Calculated properties

When In incorporated on the Pt sublattice in fluorite-type platinum dialuminide (1 out of 16) is calculated with GGA-PBEsol, the density of states within about 0.4 eV of the Fermi level is 0.367 states/eV per atom.